When an O atom (bonded to 3 In and 1 Zn; 2.26 Å from the defect) at an O vacancy (charge +2; the missing O was bonded to 1 In, 1 Ga and 2 Zn; nearest metals Zn at 2.2 Å, Ga at 2.3 Å, Zn at 2.4 Å, In at 2.6 Å and Zn at 3.4 Å) in amorphous phase of In-Ga-Zn-O with 2:1:3 cation stoichiometry is calculated with r2SCAN (remark: not checked against measurements; a learned potential made the glass; without the cell's charged background, about 0.2 eV higher per unit of positive charge; with the core hole its sign may differ), the initial-state O 1s core-level shift (CLS) from the mean O binding energy in the defect-free film is 0.19 eV and the O 1s binding energy shift in the initial-state approximation, relative to the same atom without the defect is 0.55 eV.

When an O atom (bonded to 1 In, 1 Ga and 1 Zn; to 1 In, 2 Ga and 1 Zn without the defect; 2.36 Å from the defect) at an O vacancy holding one H (charge -1; as H on metal; the missing O was bonded to 1 In and 2 Ga; nearest metals Ga at 1.9 Å, Ga at 2.0 Å, In at 2.3 Å, In at 3.0 Å and Zn at 3.5 Å) in amorphous phase of In-Ga-Zn-O with 2:1:1 cation stoichiometry is calculated with LAK on r²SCAN geometries (remark: such values missed their lab check; a learned potential made the glass; it may ionize in a larger cell; metals trap two of the electrons, and in HSE06 such forms are almost never as stable as charge +1), the ¹⁷O C_Q is 4.05 MHz.

We ran optB86b-vdW on r²SCAN geometries on Zn on Al's site in OsAl (Pm-3m) (remark: not checked against measurements) and found that its solution energy of Zn relative to bulk Zn and bulk Al is 1.69 eV.

When DB_N (Si–N–Si site) in the vicinity of the SiO2-on-Si3N4 interface (6.6 Å into the amorphous Si3N4 from interface 2, total charge 0, reaction: N-H → bare N + H on a nearby anion) is calculated with RPBE (remark: one path at one site in one model; not checked against measurements), the forward energy barrier is 1.44 eV, the reverse barrier is 0.17 eV and the ΔE = E_final − E_initial is 1.27 eV.

When a Hf_Y-H_i pair in cubic yttrium oxide (Ia-3) (charge -1, C1 symmetry, local vibrational mode: the 2nd highest of 3) is calculated with r2SCAN, the kinetic energy distribution (KED) fraction for the H atom in the defect is 0.97 and the tilt of the defect H atom's oscillation direction away from ⟨111⟩ is 17 deg.

We ran r²SCAN ΔSCF on r²SCAN+rVV10 geometries on a C atom (bonded to 3 H and C; C-C 1.52 Å) of intact adsorbed Hf(OEt)4 on bare Mo(110) slab (at a coverage of 0.65/nm²) (remark: its lab check passed, but had no case like this; a charge-transfer final state, so the main line may lie higher) and found that its C 1s binding energy (referenced to the Fermi level, calibrated to one measured line) is 284.87 eV.

We ran HSE06 ΔSCF on a Si atom (bonded to 3 O at 1.63 to 1.68 Å and 1 Si at 2.58 Å; 1.4 Å from the defect's centre; 2.0 Å into the amorphous SiO2 from the interface) at an O vacancy (charge 0; 3.1 Å into the amorphous SiO2 from the interface) in a stack of all-amorphous Hf0.5Zr0.5O2-on-SiO2 stack (remark: atoms' shifts narrowly missed their lab check; one small model of the interface; the frozen core made Si's shifts 12% too large in test molecules) and found that its ΔBE (Si 2p, same atom, with defect minus without) is -0.73 eV.

When a Bi_Si-N_i pair in diamond cubic silicon (N↑ − N↓ equivalent to 1 μB at q = +1 and 0 μB at q = 0) is calculated with DD-r²SCAN (remark: other motions may carry the capture; such barriers missed their lab check, and real ones can be far lower), the Marcus barrier for electron capture in charge state +1 is 0.17 eV.

When a surface O atom (bonded to H and 2 Hf; level with the adsorbate-free surface's top heavy atom) beside reacted hexafluoroacetylacetone (enol) (split into C5HF6O2 (on Hf and O) and H (on O)) on clean monoclinic HfO2(001) surface (at a coverage of 0.95/nm²) is calculated with PBEsol ΔSCF on r²SCAN+rVV10 geometries (remark: its lab check passed, but had no case like this; the surface is metastable, as it has a lower form; other products may be lower), the O 1s binding energy (referenced to the vacuum level of the adsorbate-free surface, calibrated to one measured line) is 537.66 eV and the O 1s binding energy shift relative to the substrate peak is 1.48 eV.

When the etch step (*Ge)2(*GeH)Ge• + NF3(g) → (*Ge)2(*GeH)GeF + NF2(g) (the dangling bond taking F from NF3) on H/Ge(100)-(2×1) with H-Ge-Ge-H dimers (periodic slab with a lateral area of 1.28 nm²) is calculated with r²SCAN+rVV10 (remark: its k-points omit Γ, so the gap may be too wide), the pre-reaction highest occupied energy level of the slab with respect to vacuum is -4.93 eV, the lowest unoccupied level of the slab relative to the vacuum level before reaction is -4.18 eV and the highest occupied energy level of the slab relative to vacuum after the reaction step and removal of any gaseous product is -5.22 eV.

We ran PBEsol on HSE06 geometries on a Zr_Si-Zr_Si pair in low quartz (silica) (charge -1, spin 1/2, about C1 symmetry, nucleus: Zr with 4 O at 1.97 to 1.99 Å, part of the defect and with the most spin) (remark: not checked against measurements; a lower, rearranged state exists) and found that its C_Q(⁹¹Zr) is 54.5 MHz.

When an In atom (with a share of the trapped electrons; neighbours O at 2.04, 2.17 and 2.20 Å; nearest metal Ga at 2.85 Å; 1.79 Å from the defect) at an O vacancy (charge 0; the missing O was bonded to 1 In, 1 Ga and 1 Zn; nearest metals Ga at 1.7 Å, In at 1.8 Å, Zn at 1.9 Å, Ga at 3.7 Å and In at 4.0 Å) in amorphous phase of In-Ga-Zn-O with 1:2:1 cation stoichiometry is calculated with r²SCAN ΔSCF (remark: not checked against measurements; a learned potential made the glass), the ΔBE(In 3d) relative to the In mean in the defect-free film is -0.18 eV.

We ran LAK on r²SCAN geometries on Si-doped AlN (P63mc, 2.78% of Al sites substituted, 1.3×10²¹ cm⁻³) (neutral-dopant supercell, cell held at the pristine r2SCAN lattice, mirror-only site symmetry, spin-orbit coupling omitted) (remark: not checked against measurements; another form is close in energy, and other methods may prefer it; one dopant per cell can't show mixed charge states) and found that its number of free charge carriers in the host bands per impurity atom is 0.00.

When AlP (F-43m) with C replacing 3.12% of the P atoms (7.6×10²⁰ cm⁻³) (periodic neutral impurities, r2SCAN lattice of the undoped host, spin-orbit coupling neglected) is calculated with TASK on r²SCAN geometries (remark: not checked against measurements), the E_V − E_F is 0.123 eV and the E_CBM − E_F is 2.601 eV.

When Zr substituting for Ni at the Σ5 (310)[001] symmetric tilt grain boundary in CsCl-type NiAl (Zr at one atom per 0.52 nm² of GB, loading along the GB normal at 0 K, no Poisson relaxation, 112-site bicrystal cell, narrowest dimension 5.7 Å, GB separation 13 Å, strain from clean bicrystal length L_0, σ > 0 in tension) is calculated with r2SCAN, the normal stress σ_n (ε = 0%) is -5.1 GPa, the normal stress σ_n (ε = 3%) is 2.2 GPa, the normal stress σ_n (ε = 6%) is 7.7 GPa, the normal stress σ_n (ε = 9%) is 12.2 GPa, the normal stress σ_n (ε = 12%) is 15.8 GPa and the normal stress σ_n (ε = 15%) is 18.2 GPa.

We ran rev-vdW-DF2 with spin-orbit coupling on 6-layer MoS2 in the AbA CaC AbA BcB CaC AbA stacking sequence (stacking listed bottom to top, anions in uppercase) (remark: not checked against measurements) and found that its difference in mean electrostatic potential at the atomic sites (layer 2 minus layer 1, counted from the bottom) is 70.3 mV, its difference in mean electrostatic potential at the atomic sites (layer 3 minus layer 2, counted from the bottom) is -61.9 mV, its difference in mean electrostatic potential at the atomic sites (layer 4 minus layer 3, counted from the bottom) is -63.3 mV, its difference in mean electrostatic potential at the atomic sites (layer 5 minus layer 4, counted from the bottom) is -63.4 mV and its difference in mean electrostatic potential at the atomic sites (layer 6 minus layer 5, counted from the bottom) is -71.5 mV.